Simulation summary

Calculations on 5-atom Nb cluster on the Ru(0001) surface (lowest-energy 3D or upright configuration) with r2SCAN+rVV10 yield a shortest Nb-Nb distance within the cluster of 2.58 Å, a shortest distance to a surface Ru atom of 2.48 Å, a net Bader charge on the cluster of 2.59 e, a net Hirshfeld spin moment on the cluster of 0.0 μB and an adhesion energy against the free cluster frozen in this shape (positive if bound) of 18.50 eV. With r2SCAN+rVV10, we obtain for 5-atom Nb cluster on the W(110) surface (lowest-energy 3D or upright configuration) a shortest Nb-Nb distance within the cluster of 2.40 Å, a shortest distance to a surface W atom of 2.47 Å, a net Bader charge on the cluster of 1.31 e, a net Hirshfeld spin moment on the cluster of 0.0 μB and an adhesion energy against the free cluster frozen in this shape (positive if bound) of 19.67 eV. Calculations on a 2-atom Nb cluster on monolayer h-BN (lowest flat-lying form) with r2SCAN+rVV10 yield a shortest Nb-Nb distance within the cluster of 2.15 Å, a shortest distance to a surface N atom of 2.32 Å, a net Bader charge on the cluster of 0.45 e, a net Hirshfeld spin moment on the cluster of 0.0 μB and an adhesion energy against the free cluster frozen in this shape (positive if bound) of 1.43 eV. Calculations on a 3-atom Nb cluster on bare TiN(100) (lowest flat-lying form) with r2SCAN+rVV10 yield a shortest Nb-Nb distance within the cluster of 2.44 Å, a shortest distance to a surface N atom of 2.05 Å, a net Bader charge on the cluster of 0.53 e, a net Hirshfeld spin moment on the cluster of 1.3 μB and an adhesion energy against the free cluster frozen in this shape (positive if bound) of 8.00 eV.